Calculated properties

* HfWSi₂C₄ (P3m1, trigonal): r²SCAN (remark: without LO-TO splitting) highest zone-center phonon frequency 765 cm⁻¹
* Ti4Co7Ni (P2/m), at 20 GPa: PBEsol+DMFT largest lasting moment of a d shell in the paramagnet 0.197 μB, largest instantaneous moment of a d shell 1.636 μB, mass enhancement of the quasiparticles 1.341
* SrTiO₃ (R3c, rhombohedral): r²SCAN lowest optical phonon at the zone centre (negative if imaginary) 23.85 cm⁻¹, mean electronic relative permittivity 5.489, long-wavelength refractive index (mean over directions) 2.343, birefringence (extraordinary less ordinary index) -0.030 [experiment: SrTiO3 (Pm-3m): refractive index = 2.49; SrTiO3 (perovskite, Pm-3m): electronic permittivity = 5.2; SrTiO3 (phase not stated): size of the birefringence = 0.0024 (single crystal, fully 18O-substituted, approximate low-temperature maximum, under 1.40 kV/cm along [110], rotating analyzer)]
* Zr₆AlN (R3̄, rhombohedral): HSE06 volume 20.0 Å³ per atom
* BeZn₃S₂Se₂ (R3m, rhombohedral): PET-OMAD-S (machine-learned potential) volume 19.4 Å³ per atom
* Co₅Li (P4/mmm, tetragonal): r²SCAN density 7.409 g/cm³, mean distance to the nearest neighbour 2.462 Å, lattice constant a 2.474 Å, lattice constant c 11.04 Å, mean distance from the Co site to its 12 nearest neighbours 2.500 Å
* CuPN2 (I-42d), -2.4% uniaxial strain along [001]: r²SCAN mean transverse strain 0.956 %
* CsKZrF₆ (P312, trigonal), biaxially strained by -3% in the (101̄0) plane: r²SCAN energy relative to the unstrained cell 2.431 meV/atom, mean in-plane stress, positive in tension -0.567 GPa
* Ta3Sn (Pm-3n), -3.6% biaxial strain in the (001) plane, other dimensions held: PBEsol density of states within about 0.2 eV of the Fermi level 1.072 states/eV per atom, energy relative to the unstrained cell 70.57 meV/atom, mean in-plane stress, positive in tension -19.36 GPa
* CoPt₃ (C2/m, monoclinic), biaxially strained by +3.6% in the (001) plane: PBEsol lowest optical phonon at the zone centre (negative if imaginary) 73.75 cm⁻¹
* ScPdAg (Cmcm, orthorhombic), same cell size and shape as ScPdZn: HSE12 calculated band gap 0.00 eV
* Pt₂CuIn (Cmmm, orthorhombic): PET-MAD-S 1.6 (machine-learned potential) shear modulus (Hill average) 61.44 GPa, Young's modulus (Hill average) 163.5 GPa, Poisson's ratio (Hill average) 0.331, longitudinal speed of sound in a polycrystal 3.992 km/s, transverse speed of sound in a polycrystal 2.009 km/s, elastic Debye temperature 269.0 K
* Nb₃Zn₂In (P4/mmm, tetragonal): r²SCAN lowest optical phonon at the zone centre (negative if imaginary) 87.30 cm⁻¹
* K₂PdH₆ (Fm3̄m, cubic): r²SCAN (remark: doubtful) hole mass (harmonic mean over directions) 2.700 m_e
* CdI2-type VI₂ (P3̄m1, trigonal), uniaxially strained by +1.5% along [11̄00]: r2SCAN+rVV10 volume 32.4 Å³ per atom
* ScPdGa (Cmcm, orthorhombic): SevenNet-0 (machine-learned potential) formation energy -0.83 eV per atom
* SrCuAgGeS₃Se (P1, triclinic): PET-OMAD-S (machine-learned potential) (remark: without LO-TO splitting) highest zone-center phonon frequency 377 cm⁻¹
* PtNi3 (R-3m): PBEsol volume 11.9 Å³ per atom
* TiPdRhGa (I4̄m2, tetragonal): SOGGA calculated band gap 0.00 eV
* CaPtLi2 (P4/mmm), on the lattice of CaPtAu2: BLYP density of states within about 0.2 eV of the Fermi level 0.359 states/eV per atom, Drude plasma energy (mean over directions) 4.122 eV, Drude plasma energy (in the basal plane) 3.665 eV, Drude plasma energy (along c) 4.909 eV, resistivity times mean free path, ρλ (mean over directions) 18.99 10⁻¹⁶ Ω m², resistivity times mean free path, ρλ (in the basal plane) 25.39 10⁻¹⁶ Ω m²
* CaAuZn₂Sn (Fmm2, orthorhombic): HISS+SOC density of states within about 0.4 eV of the Fermi level 0.376 states/eV per atom
* AgCuCdSnSe₄ (I4̄, tetragonal): r²SCAN calculated band gap 0.00 eV
* AlSeCl₇ (P1, triclinic): r2SCAN0 calculated band gap 5.04 eV
* W₆SiAs (Pm3̄, cubic): HSEsol calculated band gap 0.00 eV